Simulation summary

According to r2SCAN, the (010) surface of Rb3AsO4 [Pnma] (ending in Rb over O, from the bulk band edges) has an ionization energy of 4.26 eV.